Calculations on the aqueous conversion of [Fe(C5H7O2)2(H2O)2]⁺ (octahedral, sextet, ligand bound by 4 carbonyl O) to [Fe(C5H7O2)2(H2O)]⁺ (trigonal bipyramidal, sextet, ligand bound by 4 carbonyl O) (balanced by liquid water; ligand, in any protonation state: acetylacetonate) with r²SCAN-D4/SMD//B3LYP-D4 with no outer waters (remark: not checked against measurements) yield a standard-state Gibbs free energy change (25 °C) of 22.4 kJ/mol.
With ωB97M-V/SMD//B3LYP-D4 with no outer waters, we obtain for the aqueous conversion of [VO(C6H5O7)(OH)(H2O)]⁻ (distorted octahedral, singlet, ligand bound by 1 alcohol O and 2 carboxyl O, protonated at carboxyl O) to [VO(C6H6O7)(OH)2]⁻ (trigonal bipyramidal, singlet, ligand bound by 1 alcohol O and 1 carboxyl O, protonated at carboxyl O ×2) (balanced by liquid water; ligand, in any protonation state: citrate) (remark: not checked against measurements) a standard-state Gibbs free energy change (25 °C) of 3.5 kJ/mol.
Calculations on the aqueous conversion of [Ti(HPO4)2(OH)2(H2O)]²⁻ (distorted octahedral, singlet, ligand bound by 3 phosphoryl O, protonated at phosphoryl O ×2) to [Ti(HPO4)2(OH)2]²⁻ (octahedral, singlet, ligand bound by 4 phosphoryl O, protonated at phosphoryl O ×2) (balanced by liquid water; ligand, in any protonation state: phosphate) with PBE0-D3(BJ)/SMD//B3LYP-D4 with no outer waters (remark: not checked against measurements) yield a standard-state Gibbs free energy change (25 °C) of -7.3 kJ/mol.
With r²SCAN-D4/SMD//B3LYP-D4 with no outer waters, we obtain for the aqueous conversion of [WOF4(H2O)]⁻ (distorted octahedral, doublet) to [WOF4]⁻ (square pyramidal, doublet) (liquid water as the balancing species) (remark: not checked against measurements) a standard-state Gibbs free energy change (25 °C) of 11.6 kJ/mol.